Compound  Space group  Theory  Density of states within about 0.2 eV of the Fermi level [states/eV per atom]  Mean Fermi velocity [10⁵ m/s]
δ′-NbN  P6$_{3}$/mmc, hexagonal  DFT (PBEsol)  0.200  4.783